DFT results

* InGaZnO₄ in the amorphous state, O atom (bonded to 1 In and 3 Ga; 3.15 Å from the defect) at an O vacancy (charge 0; the missing O was bonded to 2 Ga and 1 Zn; nearest metals Ga at 1.6 Å, Zn at 1.6 Å, Ga at 1.7 Å, Zn at 3.1 Å and In at 3.3 Å): r2SCAN (remark: not checked against measurements; a learned potential made the glass; with the core hole its sign may differ) initial-state O 1s core-level binding energy shift relative to the O average in the defect-free film 0.26 eV, initial-state O 1s core-level binding energy shift relative to the same atom in the defect-free structure -0.08 eV